a-InGaZnO₄, Ga atom (bonded to 4 O; 3.51 Å from the defect) at interstitial H (charge -1; as H on metal; nearest metals Zn at 1.6 Å, Zn at 1.7 Å, Ga at 2.5 Å, Ga at 2.8 Å and In at 3.5 Å) by HSE06 on r2SCAN geometries (remark: such values missed their lab check; a learned potential made the glass; usually not the lowest form at this charge; includes a lasting rearrangement of the glass) → gallium-71 quadrupolar coupling C_Q 18.6 MHz
reaction hfac* + HI* → Hhfac* + I* on Rh(111), Hhfac: hexafluoroacetylacetone (enol), hfac: hexafluoroacetylacetonate by harmonic transition-state theory on optB88-vdW//rev-vdW-DF2 (remark: the same calculation in rev-vdW-DF2 missed its lab check on barriers) → log10 of the reverse rate coefficient in s⁻¹ per surface site at 300 °C, for unit coverages of the reacting species -1.2
a-In-Ga-Zn-O (In:Ga:Zn = 2:3:1) containing an O_i defect, at a site where it rests at charge 0 as a peroxide ion, with O bonded to Ga at 1.91 Å, In at 2.13 Å, and O bonded to Zn at 2.05 Å, In at 2.25 Å, In at 2.62 Å by HISS (remark: a learned potential made the glass; not checked against measurements, and a related check on crystals missed; a single hole may be bound too weakly; one site in one model) → (0/-1) thermodynamic transition level below the conduction band edge 1.06 eV, (-1/-2) thermodynamic transition level below the conduction band edge 1.74 eV, (0/-1) thermodynamic transition level above the valence band edge 2.38 eV, (-1/-2) thermodynamic transition level above the valence band edge 1.71 eV
bare Ge(100) slab with p(2×2) dimer buckling, O atom (bonded to Mo, and to Ge of the surface) of intact adsorbed MoO2Cl2, adsorbed at an areal density of 0.78/nm² by r2SCAN+rVV10 → internuclear distance of the oxygen-molybdenum bond 1.78 angstrom, adsorbate–substrate bond distance d(O–Ge) 1.99 angstrom, vertical distance above the highest heavy atom of the adsorbate-free surface 1.1 angstrom
(110) surface of niobium carrying 0.8 Cl per nm² on the terrace, etch step *Nb + *Cl → NbCl(g) (the Nb is an adatom, and takes Cl from the terrace), surface unit cell of 1.23 nm² by transition-state theory on r2SCAN+rVV10 (remark: not checked against measurements; the products lie above the transition state; the saddle may be that of another motion) → base-10 logarithm of the rate constant over the barrier, in s⁻¹, at 25 °C 5.0, base-10 logarithm of the rate constant over the barrier, in s⁻¹, at 250 °C 8.3, base-10 logarithm of the rate constant over the barrier, in s⁻¹, at 600 °C 10.0
wurtzite gallium(III) nitride, manganese atom occupying a gallium lattice site paired with a gallium-site vacancy (Mn_Ga–V_Ga), net spin moment: 3 μB for charge -2, 4 μB for charge -3 by DD-r2SCAN (remark: such values missed their lab check) → vertical emission energy for radiative electron capture at charge state -2 0.56 eV, vertical photoionization energy for electron emission from charge state -3 1.83 eV, photon energy of vertical emission on hole capture at charge -3, if radiative 1.86 eV, vertical hole photoionization energy of the defect in charge state -2 3.13 eV
polar orthorhombic (Pca21) HfO2 with Sc on 3.12% of the cation sites and Nb on 3.12% of the cation sites, stress-free, one quasi-random Hf30ScNbO64 cell by DFT (LDA) (remark: not checked against measurements) → orientationally averaged ε_∞ 5.23
gas-phase reaction ZnHEt → ZnEt + H by a collision-limit estimate on CCSD(T)//PBE0-D3(BJ) (remark: not checked against measurements) → maximum possible log10 k∞ at 200 °C, k∞ in s⁻¹ -20.2, maximum possible log10 k∞ at 300 °C, k∞ in s⁻¹ -13.8, maximum possible log10 k∞ at 400 °C, k∞ in s⁻¹ -9.2
polar orthorhombic (Pca21) ZrO₂ with Ba on 6.25% of the cation sites and compensating vacancies on 3.12% of the O sites, zero external stress, single Zr₃₀Ba₂O₆₂ SQS cell, concerted ferroelectric switching by O migration across the cation layers via Pbcm by DFT-PBEsol (remark: the same calculation in r2SCAN+rVV10 missed its lab check; real films switch at far lower fields) → forward-switching intrinsic E_c, from the steepest gradient of the energy–polarization path 14.9 MV/cm, intrinsic coercive field from the maximum slope of the switching path, backward 14.8 MV/cm
gas-phase dissociation SiH(NEt2) → Si(NEt2) + H by B2GP-PLYP-D3(BJ)//ωB97X-D3(BJ) (remark: not checked against measurements) → BDE at 0 K 3.13 eV
180° domain wall parallel to (213̄0) in SiC (wurtzite, P6_3mc), stepped IDB* (a kink each 2½ cells), propagating through movement of those kinks, under +4% c-plane biaxial strain by DFT-r2SCAN (remark: not checked against measurements) → domain wall formation energy per unit area 423.2 mJ/m², energy barrier for domain-wall motion by one step, per unit area 331.6 mJ/m², polarization change across the domain wall 353.0 μC cm⁻²
amorphous InGaZnO_x (In/Ga/Zn molar ratio 2/1/1), O atom (bonded to 1 In and 2 Ga; 3.49 Å from the defect) at an O vacancy holding one H (charge +1; as H on metal; the missing O was bonded to 1 In and 2 Ga; nearest metals Ga at 1.8 Å, In at 2.0 Å, Ga at 2.7 Å, Zn at 3.2 Å and In at 3.3 Å) by DFT-r2SCAN (remark: such values missed their lab check; a learned potential made the glass) → nuclear quadrupole coupling constant C_Q of ¹⁷O 4.64 MHz, electric-field-gradient (EFG) asymmetry η 0.18
polar orthorhombic (Pca21) Hf₀.₅Zr₀.₅O₂ with Yb on 18.8% of the cation sites and compensating vacancies on 4.69% of the O sites, zero external stress, one Hf₁₃Zr₁₃Yb₆O₆₁ SQS supercell, one domain, index 1 for the long axis and 3 for the polar axis, pointing along P relative to fluorite by r2SCAN+rVV10 (remark: not checked against measurements; the polar phase is strongly distorted) → e33 -0.47 C/m2, e31 0.17 C/m2, e32 -0.67 C/m2, e15 0.23 C/m2, e24 0.77 C/m2
a bilayer of WSSe (S-W-Se from the bottom) midway between AbA BcB and AbA CaC stacking, sites lettered from the bottom, anions in capitals by DFT (LDA) (remark: not checked against measurements) → energy measured from that of the AbA BcB registry 22.77 meV per unit cell, spacing of the atomic planes bounding the van der Waals gap 3.148 angstrom, electrostatic potential difference (vacuum above minus vacuum below) 1308.1 mV
monoclinic HfO2 (P21/c), As on O's site, threefold O site, charge -1, As relaxed off the site, no free-carrier scattering, 1e20 defects/cm³, averaged over directions by HSE06 (partly with r2SCAN force constants) + T-matrix and Boltzmann transport (remark: the same calculation in r2SCAN missed its lab check on dopants that give free carriers; the defect's scattering is probably a little low; the host's anharmonic force constants fit less well than usual) → lattice thermal conductivity κ_L at room temperature including only the force-constant perturbation of the defect 9.56 W/(m K)
amorphous InGaZnO_x (In/Ga/Zn molar ratio 1/4/1), Ga atom (neighbours O at 1.81, 1.88, 1.88 and 1.91 Å; nearest metal Ga at 3.08 Å; 4.9 Å from the defect) at an O vacancy (charge +1; the missing O was bonded to 3 Ga; nearest metals Ga at 1.7 Å, Ga at 1.9 Å, Ga at 2.6 Å, Zn at 3.4 Å and Ga at 3.4 Å) by HSE06 on r2SCAN geometries (remark: a learned potential made the glass; this form is never the stable one in HSE06) → s-orbital spin population in the atom's PAW sphere 0.001 electrons, atomic p spin population (PAW sphere) 0.001 electrons, atomic d spin population ρ_d within the PAW radius 0.001 electrons
Σ11 (332)[1-10] symmetric tilt grain boundary in rock-salt MgO by DFT-PBEsol (remark: not checked against measurements) → grain boundary energy 2.158 J/m^2
Ti(CH₃)₂* on Si-terminated TiSi₂(021) (C49 phase, cell with a < c < b) by rev-vdW-DF2 (remark: this method missed its lab check; a bond is so stretched that an adsorbate may be little more than its pieces) → formation energy E_f with respect to solid titanium and gaseous CH₄ and H₂ 0.03 eV
gaseous AlMe2(PH3)⁺, singlet, cation of: dimethyl(phosphine)aluminium by ωB97X-D3(BJ) → q_Hirshfeld(Al) 0.68 e, Hirshfeld partial charge on each Me ligand -0.07 e, q_Hirshfeld(PH3) 0.47 e
a shorted capacitor of tetragonal (P4mm) BaTiO3 (001) between TiN(001) electrodes, 16 cation planes thick, ending in TiO2 below and BaO above, rock-salt TiN strained to fit the film, abrupt single-domain model, polarized toward the top interface by r2SCAN+rVV10 (remark: not checked against measurements) → mean out-of-plane polar cation–anion displacement δ_z in the bulk crystal 0.14 angstrom
single Pd atom on free-standing graphene with a C monovacancy by r2SCAN+rVV10 (remark: not checked against measurements; leaving the opening costs more) → trans-sheet penetration energy barrier measured from the as-landed position 3.29 eV
amorphous In-Ga-Zn oxide (In:Ga:Zn = 5:1:6), Ga atom (bonded to 4 O; 2.83 Å from the defect) at interstitial H (charge -1; as H on metal; nearest metals Zn at 1.7 Å, Zn at 1.7 Å, Ga at 2.8 Å, Zn at 3.0 Å and In at 3.1 Å) by DFT-r2SCAN (remark: such values missed their lab check; a learned potential made the glass; usually not the lowest form at this charge) → gallium-71 quadrupolar coupling C_Q 16.1 MHz, electric-field-gradient (EFG) asymmetry η 0.78
Ta3N5 (Cmcm), interstitial O by DFT-HSE06 (remark: a lower state may be missing; this method missed its lab check) → (0/-2) thermodynamic transition level above the valence band edge 1.76 eV, (0/-2) thermodynamic transition level below the conduction band edge 0.51 eV
cyclo[CCHCHCHCH](ads) → CHCHCHCHC(ads) on Co(0001) by r2SCAN+rVV10//rev-vdW-DF2 (remark: not checked against measurements) → energy of reaction with all species adsorbed separately -0.41 eV
bare Mo(110), N atom (bonded to H and 2 Si, and to Mo of the surface) of intact adsorbed SiMe3(NHSiMe3), coverage 0.89 per nm² by RPBE ΔSCF on r2SCAN+rVV10 geometries (remark: its lab check passed, but had no case like this) → Fermi-referenced N 1s XPS binding energy calibrated to a single measured peak 398.45 eV
gas-phase dissociative ionization e⁻ + WCp(CO)(NO) → WCp(NO) + CO⁺ + 2 e⁻ by B2GP-PLYP-D3(BJ)//ωB97X-D3(BJ) (remark: not checked against measurements; the double hybrid and the other functionals disagree; a ground state's spin is unsure) → thermochemical threshold E_th(0 K) 17.32 eV
single adatom of Mo on Ta(110) with one quarter of its top-layer sites taken by Cu by transition-state theory on PBEsol with r2SCAN+rVV10's prefactor (remark: not checked against measurements; the added element's arrangement is assumed) → hopping rate per path in the easiest direction at 25 °C 3.5e-10 s⁻¹, hopping rate per path in the easiest direction at 100 °C 1e-05 s⁻¹, hopping rate per path in the easiest direction at 250 °C 1.2 s⁻¹, hopping rate per path in the easiest direction at 400 °C 790 s⁻¹
Bi₈I₃Pt₅ (C2/m, no. 12), r2SCAN-relaxed structure, b < c < a by PBEsol + Boltzmann transport with a constant mean free path (remark: not checked against measurements; without dispersion, so weakly bound layers or chains may lie too far apart) → relative resistivity change in a transverse magnetic field (orbital effect, averaged over three axes, B times mean free path of 100 T nm) 2.3 %, relative resistivity change in a transverse magnetic field (orbital effect, averaged over three axes, B times mean free path of 1000 T nm) 74 %, orbital contribution to the longitudinal magnetoresistance at Bλ = 100 T nm, averaged over x, y and z 1.3 %, orbital contribution to the longitudinal magnetoresistance at Bλ = 1000 T nm, averaged over x, y and z 30 %
the aqueous cleavage of the Si-N bond of Si(NH2)2F-NHSiH3 (a cluster model of silicon nitride) by HF, 4 further explicit waters, etchant at 1 mol/L, an alternative to the lowest path found, associative path by LC-ωPBE-D3(BJ)/SMD//B3LYP-D4 (remark: this method missed its lab check; ωB97M-V's Si-N barriers are far below those from measured etch rates) → activation free energy at 25 °C (largest rise from the reactants or any earlier minimum) 69.3 kJ mol⁻¹
m-zirconium oxide, rhodium atom occupying a zirconium lattice site (Rh_Zr), net spin moment: 0 μB for charge -1, 1 μB for charge -2 by DD-r2SCAN (remark: one charge is never the lowest (negative U)) → (-1/-2) thermodynamic transition level above the valence band edge 4.31 eV, (-1/-2) thermodynamic transition level below the conduction band edge 1.70 eV
gaseous SnMe, name: methyltin by ωB97X-D3(BJ) → q_Hirshfeld(Sn) 0.18 e, methyl ligand Hirshfeld charge q(Me) -0.18 e, Hirshfeld spin population ρ_spin(Sn) 0.93, Hirshfeld spin population of the methyl group 0.07
S-decorated O vacancy near the interface of amorphous Al₂O₃ on amorphous In₃GaZn₂O₈, distance from interface 1 into the amorphous In₃GaZn₂O₈: 0.4 Å by DFT-HSE06 (remark: one site in one model) → spin-only total magnetic moment of the supercell, charge state +1 1 Bohr magnetons, distance from the S atom to its nearest bonded neighbor, Ga, in the +1 charge state 2.314 angstrom, IAO-based partial atomic charge on S at total charge +1 -0.36 e, maximum on-site spin moment from Hirshfeld partitioning, on S, charge state +1 0.48 Bohr magnetons